Computed values

crystal  symmetry  case  functional  net magnetization [μB/atom]
ZrV2SnSe8  C2  sheet, 2 layers  r2SCAN+D3(BJ)  0.17
LaIr2O6  P-31m  -  PBEsol  0.31